DFT results

Calculations on the (110) surface of Ag7Cu3 (space group P4mm) (8.0 Å film) with r2SCAN (remark: doubtful) yield an electronic DOS in a window of about ±0.2 eV centered on the Fermi energy of 0.245 states/eV per atom.

Calculations on the (101) surface of HfTi2Si2 (space group P4/mbm) (6.0 Å film) with r2SCAN yield an electronic DOS in a window of about ±0.2 eV centered on the Fermi energy of 0.785 states/eV per atom.

With HSE03, we obtain for PrSn₂ (space group Cmmm) an electronic DOS in a window of about ±0.2 eV centered on the Fermi energy of 0.395 states/eV per atom, an electron spin polarization in an energy window around E_F of -0.79 % and a max. atomic spin moment m_s of 2.036 μB.

Calculations on the (110) surface plane of CoNi₂Sn₄ (space group C2/m) (7.6-Å-thick slab) with PBEsol yield an electronic DOS in a window of about ±0.2 eV centered on the Fermi energy of 0.762 states/eV per atom.

Calculations on HfVS₂Se₂ (space group C2/m) with rVV10 yield an electronic DOS in a window of about ±0.2 eV centered on the Fermi energy of 0.469 states/eV per atom, an electron spin polarization in an energy window around E_F of 83.40 %, a Voigt–Reuss–Hill shear modulus of 23.83 GPa, an E_VRH of 59.63 GPa, a max. atomic spin moment m_s of 1.143 μB and a ν_H of 0.251.

With BEEF-vdW, we obtain for Ti2Co2Pd (space group P4/mbm) an electronic DOS in a window of about ±0.2 eV centered on the Fermi energy of 0.938 states/eV per atom.

Calculations on a (110) film of Ta2AuAl (about 8 Å thick, with Ga for the outermost Al) with SG4 yield an electronic DOS in a window of about ±0.2 eV centered on the Fermi energy of 0.800 states/eV per atom.

With BLYP, we obtain for TiNb (space group Pm3̄m) an electronic DOS in a window of about ±0.2 eV centered on the Fermi energy of 1.996 states/eV per atom and an average Fermi velocity of 3.796 10⁵ m/s.

Calculations on the (001) surface plane of ZrTa₅Mo₆ (space group Immm) (20.4-Å-thick slab) with PBEsol yield an electronic DOS in a window of about ±0.2 eV centered on the Fermi energy of 0.845 states/eV per atom.

With PBEsol, we obtain for the (001) surface plane of AuAgIn (space group P4/nmm) (8.7-Å-thick slab) an electronic DOS in a window of about ±0.2 eV centered on the Fermi energy of 0.300 states/eV per atom.

With r2SCAN+rVV10, we obtain for the (100) surface plane of HfWO₄ (space group P4/nmm) (7.1-Å-thick slab) (remark: doubtful: the cells may differ in a second way, such as a distortion that only some of them made, so their differences needn't come from the stated change) an electronic DOS in a window of about ±0.2 eV centered on the Fermi energy of 0.233 states/eV per atom.

Calculations on the (110) surface plane of CaO₄ (space group P2/m) (9.1-Å-thick slab) with r2SCAN (remark: doubtful: the average over energy may be far from the value at the Fermi level itself, and can even change the other way) yield an electronic DOS in a window of about ±0.2 eV centered on the Fermi energy of 1.202 states/eV per atom.

Calculations on a (101̄0)-oriented film of La₂Pd₆Al (roughly 10 angstroms thick, using the ordered phase's crystallographic axes, outermost lanthanum atoms replaced by lutetium) with r2SCAN yield an electronic DOS in a window of about ±0.2 eV centered on the Fermi energy of 0.362 states/eV per atom.

With r2SCAN, we obtain for the (010) surface plane of Pt₃Ni₂Al (space group Cmmm) (5.8-Å-thick slab) an electronic DOS in a window of about ±0.2 eV centered on the Fermi energy of 0.788 states/eV per atom, an electron spin polarization in an energy window around E_F of -59.53 % and a max. atomic spin moment m_s of 1.248 μB.

Calculations on the (11-20) surface of TiIrGe (space group P-6m2) (10.6 Å film) with HSEsol yield an electronic DOS in a window of about ±0.2 eV centered on the Fermi energy of 0.673 states/eV per atom.

With mTASK, we obtain for LaRuFeP₂ (space group I4̄m2) an electronic DOS in a window of about ±0.2 eV centered on the Fermi energy of 0.562 states/eV per atom.